Computed values

| Compound | Symmetry | System | Theory | Remark | Result |
|---|---|---|---|---|---|
| t-Hf0.5Zr0.5O2 (112) slab in vacuum (P42/nmc, 6 cation layers) | - | indexed on a 3.6 × 3.6 × 5.2 Å cell, Hf and Zr in alternate planes, bare | r2SCAN on r2SCAN+rVV10 geometries | not checked against measurements; the film left that phase as it relaxed, and what it became depends on the search | slab energy in excess of the bulk crystal divided by the total area of both surfaces 1.558 J m-2; E − E(bulk monoclinic P21/c) 708.6 meV per cation; absolute electrostatic potential energy difference between the vacuum regions on either side of the slab 0.00 eV |
| amorphous In-Ga-Zn-O (In:Ga:Zn = 4:2:3) | - | Ga atom (neighbours O at 1.81, 1.82, 1.85 and 1.89 Å; nearest metal Ga at 2.99 Å; 2.25 Å from the defect) at interstitial H (charge 0; as H on metal; nearest metals In at 2.0 Å, In at 2.2 Å, Ga at 2.3 Å, In at 2.5 Å and In at 3.3 Å) | r2SCAN meta-GGA | a learned potential made the glass; this form is never the stable one in HSE06 | l = 0 component of the spin population in the atom's PAW augmentation sphere -0.002 electrons; α minus β p-electron population in the atom's PAW sphere -0.005 electrons; nd↑ − nd↓ in the atom's PAW sphere -0.001 electrons |
| boron carbide (B4C) | Cm, #8 | Ti in an interstitial position | r2SCAN with HSE06 band edges | a lower state may be missing; less sure for a partly filled d or f shell; an unsure finite-size correction; a charge may not be stable; the host's gap may be too narrow | (+3/+2) triple donor level above the valence band 0.34 eV; (+3/+2) triple donor level below the conduction band 3.45 eV |
| single O_Ir defect on a site 0.7 Å under the stepped (211) surface of Ir | - | O relaxes off the site | RPBE on rescaled rev-vdW-DF2 geometries | the same calculation in rev-vdW-DF2 missed its lab check on pure metals; metastable, as the impurity lies over 1 eV lower away from the site | O-for-Ir substitutional energy with μ(O) = E(H2O, gas) − E(H2, gas) and μ(Ir) = E(solid Ir) per atom 2.25 eV; energy change on moving the impurity to this site from an equivalent site 4.6 Å below the surface -2.14 eV |
| gas-phase dissociation GeCpCl3⁻ → GeCpCl2 + Cl⁻ | - | - | ωB97M-V//ωB97X-D3(BJ) | not checked against measurements | 0 K dissociation energy 1.82 eV |
| low-density a-InGaZnO4 model with ρ = 4.75 g·cm⁻³ | - | O atom (of a hydroxyl; neighbours In at 2.18 Å (which has 5 O), In at 2.20 Å (6 O); H at 0.970 Å; 0.97 Å from the defect) at interstitial H (charge +1; as a hydroxyl; nearest metals In at 2.6 Å, In at 2.6 Å, Ga at 2.8 Å, Zn at 3.4 Å and In at 3.5 Å) | r2SCAN ΔSCF | a learned potential made the glass; without the cell's charged background, about 0.2 eV higher per unit of positive charge | oxygen 1s core-level binding energy minus its mean value in the film without defects 1.47 eV |
| Ru(0001)/amorphous Al2O3/Ru(0001) stack | - | Al atom (bonded to 3 O at 1.74 to 1.86 Å and 3 Ru at 2.60 to 2.73 Å; 2.1 Å into the amorphous Al2O3 from the electrode's outer plane) in a stack | LAK ΔSCF on r2SCAN geometries | atoms' shifts narrowly missed their lab check; one small model of the interface; the stack has a lower, rebuilt form; the oxide's binding energies are probably too high | binding energy of the aluminum 2p core level from the Fermi energy, calibrated using one experimental line 73.33 eV |
| random fcc Cu0.5Pt0.5 alloy sheared on (111) by half of 1/6[11-2] | - | without segregation | r2SCAN meta-GGA | not checked against measurements | generalized stacking fault energy 227 mJ/m² |
| bare monoclinic-phase HfO2 (-111) substrate | - | surface Hf atom (bonded to 7 O, and to F of the adsorbate; 1.5 Å below the adsorbate-free surface's top heavy atom) beside reacted F2 (split into 2 × F (on Hf)), coverage 0.76 per nm² | r2SCAN+rVV10 | other products may be lower | shortest Hf–O bond length 1.98 Å; largest bond length d(Hf–O) 2.32 Å; Hf–F bond length to the adsorbate 2.67 Å |
| the gas-phase dissociative ionization e⁻ + SiMe2(SiH3) → SiMe2 + SiH3⁺ + 2 e⁻ | - | - | CCSD(T)//ωB97X-D3(BJ) | not checked against measurements | thermochemical reaction threshold ΔE(0 K) 10.33 eV |
| polar orthorhombic (Pca21) ZrO2 with Gd on 6.25% of the cation sites, Ce on 3.12% of the cation sites and compensating vacancies on 1.56% of the O sites | - | stress-free, one quasi-random Zr29Gd2CeO63 cell | GGA-PBEsol | not checked against measurements | cell length a 5.275 Å; b-axis lattice parameter 5.084 Å; lattice constant c 5.115 Å |
| clean TiN(100) | - | full inhibitor layer of pyridine (bound by pyridine → C5H4N* + ½ H2), 1.78 nm² cell, 4.5 molecules per nm² | optB88-vdW//r2SCAN+rVV10 | r2SCAN+rVV10 missed its lab check on layers' densities and losses; its electronic state is in doubt | average reaction energy per molecule -0.81 eV; reaction energy for re-adsorption of the most weakly bound molecule -0.57 eV |
| N segregant at the Ti-terminated Ru(0001)/TiN(111) coincidence interface | - | one solute atom per 1.01 nm², matched at 16:13 surface cells, rotated by 13.9°, TiN strained by 0.3% and 0.3% | r2SCAN meta-GGA | not checked against measurements; an idealized interface, with no sites tried inside the TiN | E_seg at the most stable segregation site, relative to an interstitial site in bulk Ru (negative if bound) -3.03 eV |
| Y single atom on pristine 1H-phase MoTe2 monolayer, free-standing | - | where it lands | r2SCAN+rVV10 | this method missed its lab check | d⊥ from the sheet mid-plane 3.85 Å |
| clean Cu(111) | - | tetrakis(dimethylamido)hafnium adsorbed on a full inhibitor layer of iodoethane (bound by EtI → C2H5* + I*; 2.7 per nm²), 1.48 nm² cell | r2SCAN+rVV10 | not checked against measurements | energy change on adsorption of the intact molecule (negative if bound) -0.75 eV |
| chlorine interstitial (Cl_i) in amorphous In-Zn oxide with In:Zn = 2:1 | - | at a site where it rests at charge -1 as a chloride ion, with Cl bonded to Zn at 2.61 Å, In at 2.69 Å, In at 2.91 Å, Fermi level at the conduction band minimum, against ½Cl2 | HSE06 hybrid DFT | a learned potential made the glass; not checked against measurements; one site in one model | formation energy of the defect in the -1 charge state -0.56 eV |